We ran rev-vdW-DF2//r²SCAN+rVV10 on the etch step *IrBr2 + *Br → IrBr3(g) (the Ir is an adatom, and takes Br from the terrace) on Ir(111) with 3.9×10¹⁴ Br/cm² on its terrace (1.02 nm² cell) (remark: not checked against measurements; its electronic state is in doubt; the open-shell product is less sure) and found that its reaction energy (to the separated products) is 4.64 eV and its desorption energy of the gaseous product is 4.61 eV.